Calculated properties

Task: estimate the r²SCAN result for PbGeI4 in C2/m, #12 (remark: doubtful: it includes the strain energy of another functional's geometry).
Answer: E_form -0.68 eV per atom

Q: What does r²SCAN give for ordered Ta0.5Nb1.5Ru in Amm2, #38?
A: The E_form is -0.25 eV per atom.

Q: What does MACE-MPA-0 (machine-learned potential) give for Zr3ScFeCo3 in C2/c, #15?
A: The E_form is -0.28 eV per atom.

Task: estimate the r2SCAN+rVV10 result for ScTaO4 in Pmn2_1, #31 (remark: doubtful: it includes the strain energy of another functional's geometry).
Answer: E_form -3.34 eV per atom

Q: What does vdW-DF-C09 give for ordered Cd0.5Zn0.5S in Pmn2_1, #31 (remark: doubtful: it includes the strain energy of another functional's geometry)?
A: The E_form is -0.76 eV per atom.

Q: What does PET-OMat-S+D3(BJ) (machine-learned potential) give for Bi4Se3SCl4 in Pm, #6?
A: The E_form is -0.81 eV per atom.

Task: estimate the GGA-PBEsol result for CuGaSTe in Cc, #9.
Answer: E_form -0.40 eV per atom

Q: What does r²SCAN give for V2IrCo2 in P4/mbm?
A: The E_form is -0.20 eV per atom.